Task: estimate the r2SCAN on HSE06 geometries result for a N substitutional on O next to a Ti substitutional on In in bixbyite In2O3 in No. 206 (charge +3, spin 1/2, on the In site with 6 O at a mean 2.19 Å, about C1 symmetry, nucleus: In with 5 O at 2.10 to 2.16 Å, 3.53 Å from the atom with the most spin).
Answer: ¹¹⁵In nuclear quadrupole coupling constant 227 MHz and spin density integrated over the atom's Voronoi cell 0.004 electrons